Compound  Space group  Theory  Lowest plasmon energy for the electric field along the most conductive direction or averaged over directions [eV]
Ta3WS8  Imm2  r²SCAN, for the best-conducting or the mean polarisation  1.09
Sr4TlPb3  Im-3m  r²SCAN, for the best-conducting or the mean polarisation  11.11